Q: What does r²SCAN+rVV10 give for a (1 0 0) slab of Hf3TiGe7TcF32 (space group Cm) (remark: may be polar)?
A: The surface energy is 0.2 J/m2.

Q: What does HSEsol give for Al4Si2C5 (space group P21/c)?
A: The formation energy is -0.2 eV/atom.

Task: estimate the DFT-PBEsol result for copper aluminum ditelluride (space group I-42d).
Answer: volume 27 Å³/atom

Task: estimate the DFT-r2SCAN result for CrIn36Mg3N40 (space group Pm).
Answer: volume 15 Å³/atom

Q: What does HSE06+D3 give for ZnCd2CaTe4 (space group I-4)?
A: The formation energy is -0.7 eV/atom.

Q: What does r²SCAN+U give for Fe4Nd2Ba2O11 (space group Cmmm)?
A: The shear modulus is 84 GPa and the Young's modulus is 214 GPa.

Q: What does the study of a defect in DD-RSH-CAM (with r²SCAN+rVV10's lattice and size correction) give for an interstitial hydrogen atom (H_i) in thallium(I) phosphate (space group P63)?
A: The interstitial hydrogen's donor level below the conduction-band bottom, by DD-RSH-CAM is 0.64 eV, the defect's acceptor level by DD-RSH-CAM, above the valence-band top is 3.21 eV, the defect's deepest level by DD-RSH-CAM, from the nearer band edge is 0.64 eV and the formation energy of interstitial H⁺ at the valence-band top, from H2 gas, by DD-RSH-CAM is -1.44 eV.

Task: estimate the r²SCAN+rVV10 result for LiSn2O6H3 (space group Cm).
Answer: formation energy -1.6 eV/atom

Q: What does DFT-r2SCAN give for a neutral magnesium-site vacancy (V_Mg) in BeMgS2 (space group Pna21)?
A: The change of the net moment by a vacancy is 2 μB.

Q: What does DFT-r2SCAN give for Ni2ThSi2 (space group I4/mmm)?
A: The formation energy is -0.9 eV/atom.

Q: What does DFT-PBEsol give for Ni8TiZr7CAs7 (space group Pm)?
A: The bulk modulus is 173 GPa.

Task: estimate the evGW0 result for sodium ditungstate (space group Cmce).
Answer: computed band gap 6.8 eV